Computed values

At the r2SCAN + SOC level, C6H4CuN5 (P-1, triclinic) shows an E_g (r2SCAN+SOC) of 1.89 eV.
According to r2SCAN + SOC, NaTiVO5 (C2/c) has an E_g (r2SCAN+SOC) of 2.70 eV.
According to r2SCAN + SOC, C4H2ClN3O2 (Pna21) has an E_g (r2SCAN+SOC) of 2.81 eV.
At the r2SCAN + SOC level, Li3Tl2Br5 (C2/m, monoclinic) shows an E_g (r2SCAN+SOC) of 3.18 eV.